Relaxed structures from a DFT study of the reaction Ti(N(CH3)2)2Cl2* → Ti(N(CH3)2)2Cl* + Cl* on Al-terminated Al3Ti(110) precovered with 8.6 Cl per nm²

They can include metastable forms and reference structures, such as a clean host or a free molecule. Learned potentials proposed many of the starting structures, and made any amorphous part.

A slab (Al66Cl12Ti18), relaxed in rev-vdW-DF2 with the first 48 atoms held:
96
Lattice="10.842 0 0 -2.7105 12.9145 0 0 0 30" pbc="T T F"
Al 1.355 2.152 6
Al 4.066 2.152 6
Al 6.776 2.152 6
Al 9.487 2.152 6
Al -1.355 6.457 6
Al 1.355 6.457 6
Al 4.066 6.457 6
Al 6.776 6.457 6
Al -1.355 10.762 6
Al 1.355 10.762 6
Al 4.066 10.762 6
Al 6.776 10.762 6
Al 0 0 7.355
Ti 2.711 0 7.355
Al 5.421 0 7.355
Ti 8.132 0 7.355
Ti 0 4.305 7.355
Al 2.71 4.305 7.355
Ti 5.421 4.305 7.355
Al 8.132 4.305 7.355
Al 0 8.61 7.355
Ti 2.711 8.61 7.355
Al 5.421 8.61 7.355
Ti 8.131 8.61 7.355
Al 1.355 2.152 8.71
Al 4.066 2.152 8.71
Al 6.776 2.152 8.71
Al 9.487 2.152 8.71
Al -1.355 6.457 8.71
Al 1.355 6.457 8.71
Al 4.066 6.457 8.71
Al 6.776 6.457 8.71
Al -1.355 10.762 8.71
Al 1.355 10.762 8.71
Al 4.066 10.762 8.71
Al 6.776 10.762 8.71
Ti 0 0 10.066
Al 2.711 0 10.066
Ti 5.421 0 10.066
Al 8.132 0 10.066
Al 0 4.305 10.066
Ti 2.71 4.305 10.066
Al 5.421 4.305 10.066
Ti 8.132 4.305 10.066
Ti 0 8.61 10.066
Al 2.711 8.61 10.066
Ti 5.421 8.61 10.066
Al 8.131 8.61 10.066
Al 4.096 2.171 11.349
Al 6.812 10.751 11.33
Al 4.087 6.441 11.36
Al 6.794 6.439 11.41
Al -1.359 6.48 11.369
Al 1.364 6.468 11.401
Al -1.365 10.753 11.41
Al 1.366 2.182 11.491
Al 6.771 2.157 11.459
Al 9.478 2.163 11.532
Al 1.338 10.743 11.519
Al 4.091 10.744 11.483
Ti 2.675 0.034 12.774
Al 5.394 0.021 12.792
Ti 0.022 4.347 12.775
Ti 5.439 4.303 12.799
Al 8.151 4.406 12.816
Al 2.736 4.489 12.844
Al 5.448 8.441 12.765
Ti 2.75 8.602 12.77
Ti 8.134 8.611 12.782
Ti 5.401 12.879 12.826
Al 8.084 12.862 12.784
Al 0.015 8.514 12.878
Al 6.429 10.673 13.833
Al 3.803 2.205 13.875
Al -1.062 10.706 14.049
Al 7.322 2.201 14.114
Al -1.311 6.41 14.078
Al 4.064 6.524 14.082
Al 1.386 6.57 14.224
Al 6.794 6.436 14.257
Al 1.335 1.302 14.605
Al 4.115 11.825 14.892
Cl 0.402 3.343 14.998
Cl 3.01 9.805 14.998
Al 0.999 12.176 14.977
Al 9.143 0.423 15.27
Cl 5.317 3.109 15.338
Cl 7.893 9.751 15.345
Cl 8.441 6.152 16.078
Cl 5.171 6.819 16.072
Cl -0.006 10.528 16.216
Cl 8.333 2.36 16.27
Cl 1.377 6.53 16.406
Cl 0.309 0.436 16.513
Cl 2.465 12.788 16.544
Cl 5.491 11.829 16.839
